- Ti<sub>3</sub>MoIr<sub>2</sub> (Cmmm), (100) surface plane, 6.5 Å film: r²SCAN average nearest-neighbor distance 2.628 Å, distance between the top and bottom atomic planes of the slab 4.495 Å, min. internuclear distance 2.563 Å
- IrCo (P-6m2), (11-20) surface plane, 7.9 Å film: r²SCAN average nearest-neighbor distance 2.520 Å, distance between the top and bottom atomic planes of the slab 6.524 Å, min. internuclear distance 2.482 Å
- Hf4VN4 (I4/m), (100) surface, 10.3 Å film: GGA-PBEsol average nearest-neighbor distance 2.109 Å, distance between the top and bottom atomic planes of the slab 9.790 Å, min. internuclear distance 1.934 Å
- InSnBi (F-43m), (110) surface plane, 10.3 Å film: r²SCAN average nearest-neighbor distance 3.125 Å, distance between the top and bottom atomic planes of the slab 7.811 Å, min. internuclear distance 3.084 Å